Simulation summary

Within r2SCAN molecular dynamics, one impact of a neutral 50 eV Ar atom on amorphous SiO<sub>2</sub> slab bearing 1.4 free OH groups per square nanometer (incident at 55° from the normal, on a line that passes 1.36 Å from O 3.6 Å below the top and 1.60 Å from O 4.2 Å below the top, slab at 0 K, depths below the host's highest atom, negative above it) (remark: the total energy wasn't well conserved; one trajectory, not a mean; a learned potential made the glass) is found to have a projectile kinetic energy E<sub>k</sub> at time 0.8 fs of 50.02 eV, a projectile kinetic energy E<sub>k</sub> at time 5 fs of 49.97 eV, a projectile kinetic energy E<sub>k</sub> at time 9.2 fs of 49.78 eV, a projectile kinetic energy E<sub>k</sub> at time 13.4 fs of 49.57 eV, a projectile kinetic energy E<sub>k</sub> at time 17.6 fs of 49.53 eV and a projectile kinetic energy E<sub>k</sub> at time 21.8 fs of 49.57 eV.